{"formula": "Sr2ZnSiS5", "sg": "Pnma", "xc": "r2SCAN", "crystallographic density Dx [g/cm3]": 3.37, "formation energy with respect to competing phases [meV atom⁻¹]": 115, "atomisation energy per atom [eV per atom]": 4.24}
{"formula": "NdPd₃H₄", "sg": "P4̄2₁m", "xc": "HSE06+D3", "crystallographic density Dx [g/cm3]": 9.44}
{"formula": "Sc2Te3", "sg": "P21/m", "xc": "r2SCAN+rVV10", "crystallographic density Dx [g/cm3]": 5.23, "atomisation energy per atom [eV per atom]": 4.60, "observed": "Sc2Te3 (hexagonal): density = 5.29 g/cm³ (298 K); Sc2Te3 (phase not stated): cohesive energy = 4.38 eV per atom (heats of formation)"}
{"formula": "Co3Ge", "sg": "Pm-3m", "xc": "r2SCAN", "crystallographic density Dx [g/cm3]": 9.01, "formation energy with respect to competing phases [meV atom⁻¹]": 117, "atomisation energy per atom [eV per atom]": 4.43, "DOS at the Fermi level [per eV per atom]": 0.63}
{"formula": "NiAs-type VTe", "sg": "P63/mmc", "xc": "r2SCAN+rVV10", "crystallographic density Dx [g/cm3]": 6.53, "formation energy with respect to competing phases [meV atom⁻¹]": -76, "atomisation energy per atom [eV per atom]": 4.33}
{"formula": "FeCoSi", "sg": "P6̄2m", "xc": "r2SCAN", "crystallographic density Dx [g/cm3]": 6.96, "formation energy with respect to competing phases [meV atom⁻¹]": 109, "atomisation energy per atom [eV per atom]": 4.97, "DOS at the Fermi level [per eV per atom]": 0.35}
{"formula": "CoGaSb₂", "sg": "Cm", "xc": "r2SCAN+rVV10", "crystallographic density Dx [g/cm3]": 7.46, "formation energy with respect to competing phases [meV atom⁻¹]": 167, "atomisation energy per atom [eV per atom]": 3.42, "DOS at the Fermi level [per eV per atom]": 0.42}
{"formula": "CoRu₃", "sg": "P3̄m1", "xc": "r2SCAN", "crystallographic density Dx [g/cm3]": 11.61, "formation energy with respect to competing phases [meV atom⁻¹]": 82, "atomisation energy per atom [eV per atom]": 5.82, "DOS at the Fermi level [per eV per atom]": 0.82}
{"formula": "Mn₃C₆N₈S₃", "sg": "P6̄", "xc": "r2SCAN+U+rVV10", "crystallographic density Dx [g/cm3]": 2.53, "formation energy with respect to competing phases [meV atom⁻¹]": 305}
{"formula": "Cs₂₃Ba₃GdNi₄F₄₈", "sg": "P1", "xc": "r2SCAN+U", "crystallographic density Dx [g/cm3]": 4.40, "formation energy with respect to competing phases [meV atom⁻¹]": 40}
{"formula": "Mn₂Sc₂Se₅", "sg": "Cm", "xc": "r2SCAN+rVV10", "crystallographic density Dx [g/cm3]": 5.00, "formation energy with respect to competing phases [meV atom⁻¹]": 22, "atomisation energy per atom [eV per atom]": 4.70}
{"formula": "LiMn2SbN", "sg": "P4/mmm", "xc": "r2SCAN", "crystallographic density Dx [g/cm3]": 5.98, "formation energy with respect to competing phases [meV atom⁻¹]": 36, "atomisation energy per atom [eV per atom]": 3.58, "DOS at the Fermi level [per eV per atom]": 0.30}